First-principles data

SiH3F in Cmc21 was studied in r2SCAN meta-GGA, where its theoretical density equals 1.16 g/cm3, its formation energy ΔEcp relative to the most competing phases equals 36 meV atom⁻¹ and its energy of cohesion equals 3.32 eV per atom.
ruthenium diboride (RuB2) in Pmmn was studied in r2SCAN meta-GGA, where its theoretical density equals 7.58 g/cm3, its energy of cohesion equals 6.54 eV per atom and its D(EF) equals 0.182 per eV per atom. In experiments on it, the density is 7.567 g/cm³ (X-ray).
Ca2YMo3O8 in R-3m was studied in r2SCAN+U, where its theoretical density equals 4.91 g/cm3 and its formation energy ΔEcp relative to the most competing phases equals 36 meV atom⁻¹.
Within r2SCAN+rVV10, YC2O4Cl3 in C2/m is found to have a theoretical density of 2.29 g/cm3, a formation energy ΔEcp relative to the most competing phases of 84 meV atom⁻¹ and an energy of cohesion of 5.33 eV per atom.
Within r2SCAN+rVV10, BaAgCuTe2 in P3m1 is found to have a theoretical density of 6.47 g/cm3, a formation energy ΔEcp relative to the most competing phases of 108 meV atom⁻¹ and an energy of cohesion of 3.70 eV per atom.
Li2CaBi in Fm-3m was studied in r2SCAN meta-GGA, where its theoretical density equals 4.66 g/cm3, its formation energy ΔEcp relative to the most competing phases equals 263 meV atom⁻¹ and its D(EF) equals 0.41 per eV per atom.
Within r2SCAN+D4, alpha-diantimony tritelluride is found to have a theoretical density of 6.19 g/cm3 and a formation energy ΔEcp relative to the most competing phases of -29 meV atom⁻¹. Measurements on it find a density of 6.505 g/cm³ (trigonal).
Within r2SCAN meta-GGA, YCo3Ni2 in Cmmm is found to have a theoretical density of 7.77 g/cm3, a formation energy ΔEcp relative to the most competing phases of 56 meV atom⁻¹, an energy of cohesion of 4.74 eV per atom and a D(EF) of 0.78 per eV per atom.